{"compound": "As2 Co1 Rh1", "space_group": "P2_1/m, monoclinic", "method": "PET-OMat-S (machine-learned potential)", "bulk modulus B [GPa]": 154}
{"compound": "SrCaO2", "space_group": "P4/mmm", "system": "neutral O vacancy (next to 4 Ca and 2 Sr), 32-atom cell, from the pure elements", "method": "r²SCAN", "ΔEf [eV]": 6.88}
{"compound": "Ba2 Lu2 O5", "space_group": "C2/m, monoclinic", "method": "HSE06", "enthalpy of formation [eV atom⁻¹]": -3.18}
{"compound": "Be2 Cd1 Se5 Zn2", "space_group": "R3m, rhombohedral", "system": "neutral cadmium vacancy, 40-atom supercell", "method": "GGA-PBEsol", "calculated maximum gap around the Fermi energy [eV]": 1.538, "calculated E_LUMO − E_HOMO [eV]": 0.000}
{"compound": "NiCu15", "space_group": "P-6m2", "system": "neutral H interstitial, 48-atom cell, Cu-rich", "method": "GGA-PBEsol", "ΔEf [eV]": 0.00}
{"compound": "Pb3 Se2 Sn1 Te2(010) surface", "space_group": "Cm, monoclinic", "system": "slab thickness = 6.6 Å", "method": "r2SCAN+rVV10+SOC", "remark": "doubtful: it includes the strain energy of another functional's geometry", "surface energy γ [J m-2]": 0.49}
{"compound": "Ag1 Ge3 Hg2 Yb3", "space_group": "Amm2, orthorhombic", "method": "HSE12", "calculated bandgap energy [eV]": 0.00}
{"compound": "UTi2O6", "space_group": "C2/m", "system": "(110) surface, 13.7 Å film", "method": "GGA-PBEsol", "largest single-site spin moment (m_max) [Bohr magnetons]": 1.449}
{"compound": "RhPt", "space_group": "P4/nmm", "system": "neutral Rh-on-Pt antisite, 32-atom cell", "method": "r²SCAN", "average outward displacement of the defect's nearest neighbors [angstrom]": -0.017, "max. displacement of host atoms [angstrom]": 0.019}
{"compound": "Co3 Pd1(100) surface", "space_group": "I4/mmm, tetragonal", "system": "slab thickness = 3.6 Å", "method": "LDA+SOC", "N(E) within ~0.2 eV of EF [states/eV per atom]": 1.500, "largest single-site spin moment (m_max) [Bohr magnetons]": 1.876, "highest atom-resolved orbital moment mL in absolute value [Bohr magnetons]": 0.098}
{"compound": "Mg3YCu3", "space_group": "P63/m", "method": "SOGGA", "N(E) within ~0.4 eV of EF [states/eV per atom]": 0.464}
{"compound": "Ga3 Ni1 Rh2", "space_group": "P4/mmm, tetragonal", "system": "aluminum substitutional on gallium (14-fold site), 1-in-12 replacement", "method": "vdW-DF2", "N(E) within ~0.4 eV of EF [states/eV per atom]": 0.457}
{"compound": "PdIn", "space_group": "Pm-3m", "system": "Sn substituting for Pd, 1 in 16", "method": "GGA-PBEsol", "substitutional energy [eV]": 2.31}
{"compound": "Ac2 H4 S1", "space_group": "R-3m, rhombohedral", "system": "phosphorus substitutional on sulfur, 1-in-7 replacement", "method": "TM", "total spin moment ms of the cell [Bohr magnetons]": 1, "largest single-site spin moment (m_max) [Bohr magnetons]": 0.284}
{"compound": "Cu1 O1 Se1 Y1", "space_group": "P4/nmm, tetragonal", "system": "zinc substitutional on copper, 1-in-8 replacement", "method": "r²SCAN", "unit-cell edge length a [angstrom]": 3.883, "c [angstrom]": 8.851, "average nearest-neighbor distance at the 8-coordinate dopant site [angstrom]": 2.686, "relative change in mean atomic volume [%]": 1.894}
{"compound": "Ge3 Ti2 Zr4", "space_group": "Amm2, orthorhombic", "method": "AM05", "remark": "doubtful: it includes the strain energy of another functional's geometry", "Zr2Ge–Ti2Ge mixing energy (P-62m endmembers as reference) [meV atom⁻¹]": 113.6}